Task: estimate the MACE-MPA-0 (machine-learned potential) result for As$_4$Ga$_7$N$_3$ (R3m, #160).
Answer: Voigt–Reuss–Hill shear modulus 31.25 GPa, Hill-averaged Young's modulus 82.90 GPa, second-order elastic constant C$_{11}$ 112.5 GPa, second-order elastic constant C$_{12}$ 55.24 GPa, second-order elastic constant C$_{13}$ 57.01 GPa and second-order elastic constant C$_{33}$ 164.3 GPa

Q: What does SevenNet-0 (machine-learned potential) give for Co$_3$Re (P6$_3$/mmc, #194)?
A: The Voigt–Reuss–Hill shear modulus is 60.18 GPa, the Hill-averaged Young's modulus is 169.2 GPa, the second-order elastic constant C$_{11}$ is 387.7 GPa, the second-order elastic constant C$_{12}$ is 270.2 GPa, the second-order elastic constant C$_{13}$ is 236.6 GPa and the second-order elastic constant C$_{33}$ is 415.8 GPa.

Task: estimate the PBEsol result for Ag$_2$BeGeO$_4$ (I-4, #82).
Answer: Voigt–Reuss–Hill shear modulus 20.98 GPa, Hill-averaged Young's modulus 59.73 GPa, second-order elastic constant C$_{11}$ 179.3 GPa, second-order elastic constant C$_{12}$ 123.5 GPa and second-order elastic constant C$_{13}$ 110.8 GPa

Q: What does PBEsol give for Ge$_3$Pb$_3$S$_2$Se$_4$ (P-3m1, #164)?
A: The Voigt–Reuss–Hill shear modulus is 37.75 GPa, the Hill-averaged Young's modulus is 93.99 GPa, the second-order elastic constant C$_{11}$ is 106.6 GPa, the second-order elastic constant C$_{12}$ is 25.15 GPa, the second-order elastic constant C$_{13}$ is 48.56 GPa and the second-order elastic constant C$_{33}$ is 96.44 GPa.

Task: estimate the PET-OMAD-S (machine-learned potential) result for PdSn$_2$Sr (Pnma, #62).
Answer: Voigt–Reuss–Hill shear modulus 19.21 GPa, Hill-averaged Young's modulus 52.11 GPa, VRH Poisson's ratio 0.356, longitudinal sound velocity v$_l$ (polycrystalline) 3.409 km s⁻¹, S-wave velocity of the polycrystalline material 1.612 km s⁻¹ and θ$_D$^el 186.6 K

Task: estimate the MEAM (force field) result for MnFe4Co3 (Pmm2).
Answer: Voigt–Reuss–Hill shear modulus 69.07 GPa, Hill-averaged Young's modulus 186.1 GPa, VRH Poisson's ratio 0.347, longitudinal sound velocity v$_l$ (polycrystalline) 6.026 km s⁻¹, S-wave velocity of the polycrystalline material 2.916 km s⁻¹ and θ$_D$^el 430.6 K

Q: What does MACE-MPA-0 (machine-learned potential) give for Mn$_7$Ru (I4/mmm, #139) (remark: not the ground state)?
A: The Voigt–Reuss–Hill shear modulus is 71.51 GPa, the Hill-averaged Young's modulus is 183.4 GPa, the second-order elastic constant C$_{11}$ is 209.3 GPa, the second-order elastic constant C$_{12}$ is 108.1 GPa, the second-order elastic constant C$_{13}$ is 120.1 GPa and the second-order elastic constant C$_{33}$ is 157.6 GPa.

Q: What does PBEsol give for CsNa2VSe4 (I-42m)?
A: The Voigt–Reuss–Hill shear modulus is 5.71 GPa, the Hill-averaged Young's modulus is 15.64 GPa, the second-order elastic constant C$_{11}$ is 38.79 GPa, the second-order elastic constant C$_{12}$ is 18.06 GPa and the second-order elastic constant C$_{13}$ is 11.30 GPa.

Task: estimate the r²SCAN result for Pb$_2$S$_3$Sn (P-3m1, #164).
Answer: Voigt–Reuss–Hill shear modulus 32.78 GPa, Hill-averaged Young's modulus 82.71 GPa, second-order elastic constant C$_{11}$ 98.90 GPa, second-order elastic constant C$_{12}$ 30.15 GPa and second-order elastic constant C$_{13}$ 44.03 GPa

Task: estimate the PET-OMat-S (machine-learned potential) result for Pt7Co4 (P-1).
Answer: Voigt–Reuss–Hill shear modulus 79.36 GPa, Hill-averaged Young's modulus 210.2 GPa, VRH Poisson's ratio 0.325, longitudinal sound velocity v$_l$ (polycrystalline) 4.227 km s⁻¹, S-wave velocity of the polycrystalline material 2.154 km s⁻¹ and θ$_D$^el 297.2 K

Task: estimate the PET-MAD-S 1.6 (machine-learned potential) result for Pd$_4$RuZn$_5$ (P4/mmm, #123).
Answer: Voigt–Reuss–Hill shear modulus 30.74 GPa, Hill-averaged Young's modulus 86.06 GPa, second-order elastic constant C$_{11}$ 151.1 GPa, second-order elastic constant C$_{12}$ 148.7 GPa, second-order elastic constant C$_{13}$ 129.0 GPa and second-order elastic constant C$_{33}$ 171.1 GPa

Task: estimate the MACE-MPA-0 (machine-learned potential) result for Cr3GaN (Cmcm).
Answer: Voigt–Reuss–Hill shear modulus 62.24 GPa, Hill-averaged Young's modulus 160.4 GPa, VRH Poisson's ratio 0.289, longitudinal sound velocity v$_l$ (polycrystalline) 5.379 km s⁻¹, S-wave velocity of the polycrystalline material 2.931 km s⁻¹ and θ$_D$^el 437.8 K

Q: What does PET-MAD-S 1.6 (machine-learned potential) give for Al$_5$As$_4$InP$_2$ (Cm, #8)?
A: The Voigt–Reuss–Hill shear modulus is 39.00 GPa, the Hill-averaged Young's modulus is 98.37 GPa, the VRH Poisson's ratio is 0.261, the hardness (Vickers, empirical estimate) is 5.889 GPa, the longitudinal sound velocity v$_l$ (polycrystalline) is 5.719 km s⁻¹ and the S-wave velocity of the polycrystalline material is 3.252 km s⁻¹.

Task: estimate the MACE-MPA-0 (machine-learned potential) result for MgPb$_3$Sr$_2$ (Cm, #8).
Answer: Voigt–Reuss–Hill shear modulus 11.15 GPa, Hill-averaged Young's modulus 29.29 GPa, VRH Poisson's ratio 0.313, longitudinal sound velocity v$_l$ (polycrystalline) 2.453 km s⁻¹, S-wave velocity of the polycrystalline material 1.280 km s⁻¹ and θ$_D$^el 132.4 K

Task: estimate the r²SCAN result for zinc metagermanate (ZnGeO$_3$) (R32, #155).
Answer: Voigt–Reuss–Hill shear modulus 79.08 GPa, Hill-averaged Young's modulus 210.9 GPa, second-order elastic constant C$_{11}$ 340.0 GPa, second-order elastic constant C$_{12}$ 192.1 GPa and second-order elastic constant C$_{13}$ 119.1 GPa

Q: What does SevenNet-0 (machine-learned potential) give for Rb2PdF3Cl (Amm2) (on the lattice of K2PdF3Cl)?
A: The Voigt–Reuss–Hill shear modulus is 12.21 GPa, the Hill-averaged Young's modulus is 32.27 GPa, the VRH Poisson's ratio is 0.322, the longitudinal sound velocity v$_l$ (polycrystalline) is 3.335 km s⁻¹, the S-wave velocity of the polycrystalline material is 1.710 km s⁻¹ and the θ$_D$^el is 206.7 K.

Q: What does PBEsol give for silver dithionate (AgSO$_3$) (P2$_1$/m, #11)?
A: The Voigt–Reuss–Hill shear modulus is 16.84 GPa, the Hill-averaged Young's modulus is 45.27 GPa, the VRH Poisson's ratio is 0.344, the longitudinal sound velocity v$_l$ (polycrystalline) is 3.740 km s⁻¹ and the S-wave velocity of the polycrystalline material is 1.823 km s⁻¹.

Q: What does r²SCAN give for RuCo2NiSi2 (P3m1) (remark: doubtful)?
A: The Voigt–Reuss–Hill shear modulus is 61.65 GPa, the Hill-averaged Young's modulus is 170.1 GPa, the second-order elastic constant C$_{11}$ is 363.1 GPa, the second-order elastic constant C$_{12}$ is 199.6 GPa, the second-order elastic constant C$_{13}$ is 139.8 GPa and the second-order elastic constant C$_{33}$ is 425.9 GPa.

Q: What does PET-OMat-S (machine-learned potential) give for Pd7PbAs2 (I4/mmm)?
A: The Voigt–Reuss–Hill shear modulus is 30.71 GPa, the Hill-averaged Young's modulus is 85.24 GPa, the VRH Poisson's ratio is 0.388, the longitudinal sound velocity v$_l$ (polycrystalline) is 3.975 km s⁻¹, the S-wave velocity of the polycrystalline material is 1.702 km s⁻¹ and the θ$_D$^el is 221.6 K.

Task: estimate the MACE-MPA-0 (machine-learned potential) result for Al$_5$Co$_2$Cu$_2$Ir (C2/m, #12).
Answer: Voigt–Reuss–Hill shear modulus 66.99 GPa, Hill-averaged Young's modulus 173.3 GPa, VRH Poisson's ratio 0.293, longitudinal sound velocity v$_l$ (polycrystalline) 5.756 km s⁻¹, S-wave velocity of the polycrystalline material 3.113 km s⁻¹ and θ$_D$^el 431.8 K

Q: What does SevenNet-0 (machine-learned potential) give for CoAu7 (I4/mmm) (remark: doubtful)?
A: The Voigt–Reuss–Hill shear modulus is 9.18 GPa, the Hill-averaged Young's modulus is 26.88 GPa, the VRH Poisson's ratio is 0.465, the longitudinal sound velocity v$_l$ (polycrystalline) is 2.853 km s⁻¹, the S-wave velocity of the polycrystalline material is 0.732 km s⁻¹ and the θ$_D$^el is 95.98 K.

Q: What does PET-MAD-S 1.6 (machine-learned potential) give for Br$_6$Hg$_3$Se$_2$Sn (C2/m, #12)?
A: The Voigt–Reuss–Hill shear modulus is 9.34 GPa, the Hill-averaged Young's modulus is 24.58 GPa, the highest Gamma-point phonon wavenumber of the calculated cell is 219.6 cm⁻¹, the VRH Poisson's ratio is 0.316, the longitudinal sound velocity v$_l$ (polycrystalline) is 2.456 km s⁻¹ and the S-wave velocity of the polycrystalline material is 1.274 km s⁻¹.

Q: What does PET-OMAD-S+D3(BJ) (machine-learned potential) give for Al$_2$BrI (C2/m, #12)?
A: The Voigt–Reuss–Hill shear modulus is 8.52 GPa, the Hill-averaged Young's modulus is 21.99 GPa and the VRH Poisson's ratio is 0.290.

Q: What does PBEsol give for CaO$_3$Zn$_2$ (I-4m2, #119)?
A: The Voigt–Reuss–Hill shear modulus is 24.31 GPa, the Hill-averaged Young's modulus is 68.20 GPa, the second-order elastic constant C$_{11}$ is 186.0 GPa, the second-order elastic constant C$_{12}$ is 74.49 GPa and the second-order elastic constant C$_{13}$ is 107.2 GPa.

Task: estimate the N12 result for Ag$_2$HgSSnTe$_3$ (Cc, #9).
Answer: Voigt–Reuss–Hill shear modulus 13.97 GPa, Hill-averaged Young's modulus 37.63 GPa, VRH Poisson's ratio 0.347, longitudinal sound velocity v$_l$ (polycrystalline) 3.062 km s⁻¹, S-wave velocity of the polycrystalline material 1.482 km s⁻¹ and θ$_D$^el 157.8 K

Q: What does SevenNet-0 (machine-learned potential) give for BaCu$_2$GaS$_4$ (I-42m, #121)?
A: The Voigt–Reuss–Hill shear modulus is 15.42 GPa, the Hill-averaged Young's modulus is 42.07 GPa, the second-order elastic constant C$_{11}$ is 77.63 GPa, the second-order elastic constant C$_{12}$ is 63.39 GPa, the second-order elastic constant C$_{13}$ is 38.40 GPa and the second-order elastic constant C$_{33}$ is 53.96 GPa.

Task: estimate the MACE-MPA-0 (machine-learned potential) result for HgNiPt$_4$ (P4/mmm, #123).
Answer: Voigt–Reuss–Hill shear modulus 49.77 GPa, Hill-averaged Young's modulus 138.1 GPa, second-order elastic constant C$_{11}$ 285.1 GPa, second-order elastic constant C$_{12}$ 141.5 GPa, second-order elastic constant C$_{13}$ 183.4 GPa and second-order elastic constant C$_{33}$ 246.7 GPa

Task: estimate the MACE-MPA-0 (machine-learned potential) result for Nb3WMo3 (Fmm2).
Answer: Voigt–Reuss–Hill shear modulus 78.25 GPa, Hill-averaged Young's modulus 213.8 GPa, VRH Poisson's ratio 0.366, longitudinal sound velocity v$_l$ (polycrystalline) 5.903 km s⁻¹, S-wave velocity of the polycrystalline material 2.713 km s⁻¹ and θ$_D$^el 355.8 K

Q: What does PET-OMat-S (machine-learned potential) give for Fe$_5$V (Cmmm, #65)?
A: The Voigt–Reuss–Hill shear modulus is 84.68 GPa, the Hill-averaged Young's modulus is 215.9 GPa, the VRH Poisson's ratio is 0.275, the longitudinal sound velocity v$_l$ (polycrystalline) is 5.901 km s⁻¹, the S-wave velocity of the polycrystalline material is 3.288 km s⁻¹ and the θ$_D$^el is 480.6 K.

Q: What does PET-OMat-S (machine-learned potential) give for Bi$_2$Hf$_6$Sn (P-62m, #189)?
A: The Voigt–Reuss–Hill shear modulus is 29.53 GPa, the Hill-averaged Young's modulus is 81.09 GPa, the second-order elastic constant C$_{11}$ is 146.3 GPa, the second-order elastic constant C$_{12}$ is 97.57 GPa, the second-order elastic constant C$_{13}$ is 89.88 GPa and the second-order elastic constant C$_{33}$ is 119.5 GPa.

Q: What does PET-OMat-S (machine-learned potential) give for AlFe$_3$Nb$_2$ (P4/mmm, #123)?
A: The Voigt–Reuss–Hill shear modulus is 73.40 GPa, the Hill-averaged Young's modulus is 194.3 GPa, the second-order elastic constant C$_{11}$ is 271.4 GPa, the second-order elastic constant C$_{12}$ is 140.2 GPa, the second-order elastic constant C$_{13}$ is 133.9 GPa and the second-order elastic constant C$_{33}$ is 290.4 GPa.

Q: What does PET-OMat-S (machine-learned potential) give for Al$_2$NiPt$_2$Ru$_3$ (P4/mmm, #123)?
A: The Voigt–Reuss–Hill shear modulus is 109.0 GPa, the Hill-averaged Young's modulus is 280.3 GPa, the second-order elastic constant C$_{11}$ is 346.3 GPa, the second-order elastic constant C$_{12}$ is 149.4 GPa, the second-order elastic constant C$_{13}$ is 177.4 GPa and the second-order elastic constant C$_{33}$ is 268.4 GPa.